1. LaAu9Ga3 in C2/m: r²SCAN mean net atomic charge of La from Bader analysis 1.76 e, mean net atomic charge of Au from Bader analysis -0.40 e, mean net atomic charge of Ga from Bader analysis 0.63 e